Computed values

At the B1WC level, ScGaAlN3 (space group No. 44) (-3% biaxial strain in the (001) plane, other dimensions held) shows a computed E_g (direct) of 2.961 eV.
At the GGA-PBEsol level, RbBeCl3 (space group No. 36) (+2.4% uniaxial strain along [001], other dimensions held) shows a static dielectric constant ε_0 of 6.
According to GGA-PBEsol, CdHg4STe4 (space group Imm2) has a lowest optical phonon frequency at Γ (imaginary shown as negative) of 14.25 cm-1.
At the HSE level, Mo2RuCu (space group Cmmm) (on the lattice of Ta2RuCu) shows a computed bandgap of 0.0 eV.
At the GGA-PBEsol level, Ta3RhPt2 (space group No. 123) shows a ρλ along the c-axis of 11.47 10⁻¹⁶ Ω m², a Poisson's ratio (Voigt–Reuss–Hill average) of 0.309, a longitudinal wave velocity of the polycrystalline aggregate of 4.820 km/s, an aggregate shear-wave velocity V_S of 2.532 km/s and a Debye temperature from elastic constants of 336.6 K.
At the SOGGA level, Cd7S4Se3 (space group No. 44) shows a formation enthalpy of -0.5 eV/atom.
According to SCAN, YAgS2 (space group No. 156) has a mean atomic volume of 23 Å³/atom.
According to r²SCAN, LaYO2H2 (space group No. 115) (2 + 2 superlattice) has a relative permittivity ε_r (electronic contribution, averaged over directions) of 4.487, a directionally averaged long-wavelength refractive index of 2.118 and a birefringence (n_e − n_o) of 0.006.
According to r²SCAN, GeSi7C2 (space group No. 160) (at 2 GPa) has a mean atomic volume of 16 Å³/atom.
At the r²SCAN level, KSeO2Cl (space group No. 11) shows a formation enthalpy of -1.3 eV/atom.
At the BEEF-vdW level, Zr2Pd2LiAg (space group No. 38) shows a density of states within about 0.2 eV of the Fermi energy of 0.699 states/eV per atom.
At the r2SCAN-L level, Ba2SiS4 (space group No. 40) shows a mean atomic volume of 28 Å³/atom.